Simulation summary

Q: What does PET-MAD-S 1.6 (machine-learned potential) give for LaY3O6 [Cm]?
A: The Hill-averaged shear modulus GH is 44.56 GPa, the Young's modulus (Voigt–Reuss–Hill average) is 118.2 GPa, the enthalpy of mixing ΔH_mix from the P-3m1 end members La2O3 and Y2O3 is 21.03 meV/atom, the νH is 0.326, the aggregate compressional wave velocity VP is 5.458 km s⁻¹ and the isotropic aggregate VS is 2.772 km s⁻¹.

Q: What does PBEsol give for rhombohedral CdGa4Bi4S [R3m]?
A: The enthalpy of formation is -0.06 eV/atom.